Computed values

crystal, case, functional, remark, result
free-standing (100) slab of polar orthorhombic (Pca21) HfO2 with 12 cation layers, "polar axis c, bare", r2SCAN+rVV10, not checked against measurements, surface energy (mean of both faces) 2.0 J/m²; energy relative to the bulk monoclinic (P21/c) phase 306.7 meV per cation; energy of the crystal that it was cut from relative to the bulk monoclinic (P21/c) phase 44.8 meV per cation; magnitude of the difference between its faces' vacuum levels 0.00 eV
one added water molecule (whole or as two hydroxyls) in amorphous In-Ga oxide (In:Ga = 3:1), "at a site beside a void where it rests at charge 0 as two hydroxyls, with O bonded to In at 2.15 Å, In at 2.24 Å, In at 2.39 Å, and O bonded to In at 2.24 Å, In at 2.27 Å", HSE06 (relaxed in HSE06), "a learned potential made the glass; not checked against measurements, and a related check on crystals missed; one site in one model", energy as two hydroxyls less that as the whole molecule -0.29 eV
gaseous neopentasilane (Si5H12), "Si atom (bonded to 3 H and Si; one of 4 alike), isolated molecule", r2SCAN ΔSCF on r2SCAN+rVV10 geometries, -, "core-level Si 2p3/2 binding energy (from the vacuum level, calibrated to one measured line) 106.28 eV; core-level Si 2p3/2 binding-energy shift (relative to Si bonded to 4 H in gaseous SiH4) -0.82 eV; initial-state part of the Si 2p3/2 shift (relative to Si bonded to 4 H in gaseous SiH4) 0.16 eV; final-state (screening) part of the Si 2p3/2 shift (relative to Si bonded to 4 H in gaseous SiH4) -0.98 eV"
"organosilicate glass (SiCOH) in porous form (methyl:Si = 2:3, cell formula Si27C18O45H54)", one HCl molecule, transition-state theory on PBE0-D3(BJ) on r2SCAN+rVV10 geometries, "not checked against measurements; the glass is a bond-switching model; may hold only below about 10^5 Pa; uncertain by an order of magnitude or more; a real film may be far more permeable; in some cells a lower path may be missing, or the top is approximate, as no saddle converged, or the gas only turns or shifts at the saddle", "log10 of the permeability in mol/(m s Pa) (dilute gas, 25 °C, median over 5 cells) -9.8"
F on O's site in amorphous InGaZnO4 of low density (5.53 g/cm³), "at an O site originally bonded to In at 2.13 Å, In at 2.16 Å, In at 2.22 Å, In at 2.34 Å, Fermi level at the conduction band minimum, against ½F2 and ½O2", DFT-HSE06, a learned potential made the glass; not checked against measurements; one site in one model, formation energy (charge +1) -0.66 eV
N in place of O at the 180° domain wall on (11-20) in R3c LiNbO3, "the Y wall, charge -1, defect at (0.625, 0.875, 0.25) of the non-polar parent's rhombohedral cell, one defect per 82 Å² of wall", PBEsol on r2SCAN+rVV10 geometries, "not checked against measurements; the two domains differ here, though by symmetry they shouldn't; uncorrected for its images' field, which can attract the wall", binding energy to the wall (positive if they attract) -0.013 eV; size of its energy difference between the two domains 0.032 eV
Cu2O(100) with 5.6 bridging OH/nm² (model of native copper oxide), "tricarbonyl(trimethylenemethane)ruthenium adsorbed on a full inhibitor layer of bis(dimethylamino)dimethylsilane (bound by SiMe2(NMe2)2 + H* → SiC4H12N* + C2H7N; 1.4 per nm²), less one molecule per cell,, 1.43 nm² cell, gas at 10 Pa", transition-state theory on HSE06-D3(BJ)//r2SCAN+rVV10, not checked against measurements; with estimated vibrations, "log10 of the equilibrium fractional coverage by the intact molecule, ignoring reactions (250 °C) -7.0"
a-Si3N4 with 4.3 NH2/nm² and 4.3 NH/nm², "reaction C2H5S2* → C2H4S + S* + H* at a full inhibitor layer of 1,2-ethanedithiol (bound by ethanedithiol + NH2* → C2H5S2* + NH3; 3.4 per nm²), 1.16 nm² cell", transition-state theory on r2SCAN+rVV10, this method missed its lab check on layers' densities and losses; its edge-sharing tetrahedra may be unusually reactive; one patch of a glass that a learned potential made; other bonds change too; the reference surface relaxed to a lower form; the slab has a lower form, log10 of the rate constant of desorption of the gaseous product in s⁻¹ (250 °C) 11.1
gas-phase reaction Al(C2H5)2Cp → AlH(C2H5)Cp + C2H4, -, PBE0-D3(BJ), -, magnitude of the transition state's imaginary frequency 599 cm-1; C-H distance in the transition state (breaking bond) 1.752 Å; Al-C distance in the transition state (breaking bond) 2.18 Å; Al-H distance in the transition state (forming bond) 1.675 Å
ZnCl2 adsorbed on Rh(111), -, RPBE//rev-vdW-DF2, "the same calculation in rev-vdW-DF2 missed its lab check on binding energies; some starts fell apart, so it may be short-lived", harmonic free energy of adsorption at 10 Pa (200 °C) 0.43 eV; harmonic free energy of adsorption at 10 Pa (300 °C) 0.66 eV; harmonic free energy of adsorption at 10 Pa (400 °C) 0.88 eV
TeF2⁻(g) → TeF⁻(g) + F(g), -, ωB97M-V//ωB97X-D3(BJ), not checked against measurements, dissociation energy at 0 K 3.77 eV
amorphous In-Zn oxide (In:Zn = 1:1), "In atom (neighbours O at 2.10, 2.11, 2.12, 2.13 and 2.16 Å; H at 2.09 Å; nearest metal Zn at 3.10 Å; 2.09 Å from the defect) at interstitial H (charge 0; as H on metal; nearest metals Zn at 1.7 Å, In at 2.1 Å, Zn at 2.4 Å, Zn at 2.9 Å and In at 3.0 Å)", DFT-r2SCAN, a learned potential made the glass; the structure isn't a minimum in HSE06; this form is never the stable one in HSE06, net s spin on the atom (in its PAW sphere) -0.007 electrons; net p spin on the atom (in its PAW sphere) 0.000 electrons; net d spin on the atom (in its PAW sphere) 0.015 electrons
Al2O3/Al0.25Ga0.75N(0001) stack, Ga atom (bonded to 3 N at 1.87 to 1.90 Å; 2.2 Å from the defect's centre; 1.3 Å into the Al0.25Ga0.75N from the interface at the Ga face (0001) of Al0.25Ga0.75N) at an O vacancy (charge +2; 0.8 Å into the amorphous Al2O3 from the interface at the Ga face (0001) of Al0.25Ga0.75N) in a stack, PBEsol ΔSCF on HSE06 geometries, atoms' shifts narrowly missed their lab check; one small model of the interface; the glass has partly ordered, core-level Ga 2p binding-energy shift (relative to the same atom without the defect) 1.48 eV; initial-state part of the Ga 2p shift (relative to the same atom without the defect) 1.71 eV; final-state (screening) part of the Ga 2p shift (relative to the same atom without the defect) -0.23 eV
AsHBr2 → AsBr2 + H (gas phase), -, PBE0-D3(BJ)//ωB97X-D3(BJ), not checked against measurements, bond dissociation energy at 0 K 2.64 eV
"ZrO2(-111) (monoclinic, clean surface)", "ordered monolayer of the carboxylic acid C7H6O2 (R-COOH → RCOO* + H*, R = phenyl, H* on a surface anion), 4.51 molecules per nm², 2 per cell", rev-vdW-DF2, this kind of calculation missed its lab check; such changes were mostly too negative, "change in work function on coating (the step in the vacuum level, with no band bending) -1.84 eV"
"Ge(100)-(2×1), with one OH and one H on each dimer, and every OH on the same side of the row", "etch step (*Ge)2(*GeH)Ge(OH) + HF(g) + H2O(g) → (*Ge)2(*GeH)GeF + H2O(g) + H2O(g) (HF replacing OH, with H2O as the proton's relay), at a site where one Ge atom starts bonded to O at 1.80, Ge at 2.44, Ge at 2.45, Ge at 2.51 Å, 1.28 nm² cell", transition-state theory on r2SCAN+rVV10, this method missed its lab check on barriers; the products lie above the transition state, "log10 of the rate constant of crossing the barrier in s⁻¹ (from the adsorbed state, 25 °C) 4.0; log10 of the rate constant of crossing the barrier in s⁻¹ (from the adsorbed state, 250 °C) 7.5; log10 of the rate constant of crossing the barrier in s⁻¹ (from the adsorbed state, 600 °C) 9.3"